Relaxed structures from a DFT study of the reaction Si2Cl6* → SiCl2SiCl3* + Cl* on Si-terminated C54-TiSi2(111) precovered with 8.8 Br per nm²

They can include metastable forms and reference structures, such as a clean host or a free molecule. Learned potentials proposed many of the starting structures, and made any amorphous part.

A slab (Br12Si48Ti24), relaxed in rev-vdW-DF2 with the first 30 atoms held:
84
Lattice="11.8869 0 0 -3.2621 11.4608 0 0 0 27.5" pbc="T T F"
Si 0.07 2.651 6
Si 6.014 2.651 6
Si 2.945 6.471 6
Si 8.889 6.471 6
Si -0.123 10.292 6
Si 5.82 10.292 6
Si 3.042 1.896 6.934
Si 8.986 1.896 6.934
Si -0.026 5.716 6.934
Si 5.917 5.716 6.934
Si 2.849 9.536 6.934
Si 8.792 9.536 6.934
Ti 5.072 0.384 7.256
Ti 11.016 0.384 7.256
Ti 2.004 4.204 7.256
Ti 7.947 4.204 7.256
Ti -1.065 8.024 7.256
Ti 4.879 8.024 7.256
Ti -0.968 3.448 8.19
Ti 4.975 3.448 8.19
Ti 1.907 7.269 8.19
Ti 7.85 7.269 8.19
Ti -1.162 11.089 8.19
Ti 4.782 11.089 8.19
Si 1.062 1.936 8.512
Si 7.005 1.936 8.512
Si 3.937 5.757 8.512
Si 9.88 5.757 8.512
Si 0.868 9.577 8.512
Si 6.812 9.577 8.512
Si 3.989 1.215 9.421
Si 9.926 1.196 9.43
Si 6.873 5.067 9.411
Si -2.186 8.879 9.449
Si 3.806 8.866 9.421
Si 0.905 5.023 9.467
Si 8.784 3.474 9.626
Si 2.936 3.464 9.731
Si -0.2 7.306 9.702
Si 5.789 7.305 9.701
Si 2.711 11.119 9.697
Si 8.66 11.152 9.685
Si -0.208 10.367 10.48
Si 5.88 2.615 10.645
Si 8.797 6.538 10.627
Si 5.713 10.302 10.555
Si 0.105 2.659 10.674
Si 2.957 6.592 10.671
Ti 4.938 4.987 11.05
Ti 1.817 8.883 10.997
Ti 7.959 1.117 11.158
Ti 2.119 1.167 11.263
Ti -1.036 5.052 11.276
Ti 7.741 8.849 11.26
Si 9.879 2.697 11.765
Ti 7.783 4.202 11.829
Ti 10.861 0.359 11.904
Ti 1.857 4.201 11.921
Ti 4.784 8.032 11.939
Ti 4.973 0.3 11.968
Ti -1.18 8.006 12.019
Si -2.228 10.413 11.978
Si 6.799 6.487 12.092
Si 0.983 6.651 12.082
Si 3.747 10.317 12.247
Si 3.99 2.651 12.304
Si -0.034 10.247 12.895
Si 3.507 5.712 13.017
Si 6.014 10.174 13.096
Si 9.214 5.745 13.299
Si 5.486 4.053 13.424
Br 7.603 2.32 13.599
Br 0.023 4.198 13.626
Br 8.744 8.138 13.822
Si 1.745 1.293 13.869
Br 0.366 7.572 14.316
Br 11.28 1.046 14.411
Br 4.011 7.507 14.416
Br 2.561 11.118 14.421
Br -0.963 10.817 15.304
Br 6.022 9.967 15.428
Br 2.458 2.742 15.518
Br 9.367 5.252 15.529
Br 5.662 4.481 15.623
